| Compound | Space group | System | Method | Remark | Result |
|---|---|---|---|---|---|
| clean InP(110) surface | - | surface In atom (bonded to 3 P, and to O of the adsorbate; 0.4 Å below the adsorbate-free surface's top heavy atom) beside intact adsorbed hexafluoroacetylacetone (enol), coverage 0.68 per nm² | r2SCAN on r2SCAN+rVV10 geometries | - | Bader charge on In in the ground state 1.09 e; final-state Bader charge of In, including the core-hole charge 1.27 e |
| pristine bixbyite-type In2O3(111) | - | surface In atom (bonded to 5 O, and to F of the adsorbate; 0.8 Å below the adsorbate-free surface's top heavy atom; one of 2 alike) beside reacted XeF2 (split into FXe (on O) and F (on In)), coverage 0.56 per nm² | r2SCAN on r2SCAN+rVV10 geometries | other products may be lower | Bader charge on In in the ground state 1.96 e; final-state Bader charge of In, including the core-hole charge 2.40 e; range of initial-state In 3d5/2 core-level shifts among like atoms (max − min) 0.33 eV |
| NbN | P-6m2 | In on Nb's site | r²SCAN | - | In Bader charge 1.20 e; μ(In) 0 μ_B; V_rel 4.0 Å3; nearest In–N separation 2.35 Å; nearest In–Nb separation 2.89 Å |
| trimolybdenum silicide | #223 | indium dopant on a molybdenum site (InMo) | r²SCAN | - | In Bader charge 0.30 e; μ(In) 0 μ_B; V_rel 6.5 Å3; nearest In–Mo separation 2.55 Å; nearest In–Si separation 2.78 Å |